DFT results

PET-OMat-S (machine-learned potential) gives Nb2W2Mo (space group No. 139) (+4.5% isotropic strain within the (001) plane) a volume of 17.8 Å³/atom.